Calculated properties

We ran HSEsol+SOC on Zn₃AuCa₂ (Cm, No. 8) and found that its density of states within about 0.2 eV of the Fermi level is 0.446 states/eV per atom. When Al₄InN₂As₃ (R3m, No. 160) (constrained to the InGa₄N₂As₃ lattice) is calculated with PBEsol, the density of states within about 0.2 eV of the Fermi level is 0.079 states/eV per atom. We ran r²SCAN+SOC on VB₃ (R3̄m, No. 166) (constrained to the WB₃ lattice) and found that its density of states within about 0.2 eV of the Fermi level is 0.435 states/eV per atom. When CuAuCa₄ (I422, No. 97) is calculated with HSE06, the density of states within about 0.2 eV of the Fermi level is 0.587 states/eV per atom. We ran PBEsol on WNbC2 (Amm2) and found that its density of states within about 0.2 eV of the Fermi level is 0.607 states/eV per atom. We ran r²SCAN+SOC on Co₂CdP₂ (I4/mmm, No. 139) (biaxially strained by +1.5% in the (100) plane) and found that its density of states within about 0.2 eV of the Fermi level is 0.609 states/eV per atom, its energy relative to the unstrained cell is 4.563 meV/atom and its mean in-plane stress, positive in tension is 3.678 GPa. When TaRu4Al3 (Pmmm) is calculated with WC, the density of states within about 0.2 eV of the Fermi level is 0.577 states/eV per atom. We ran r2SCAN on Au₂MoTa (Pmmm, No. 47) and found that its density of states within about 0.2 eV of the Fermi level is 0.844 states/eV per atom, its mean Fermi velocity is 4.487 10⁵ m/s, its Drude plasma energy (mean over directions) is 6.036 eV and its resistivity times mean free path, ρλ (mean over directions) is 7.771 10⁻¹⁶ Ω m².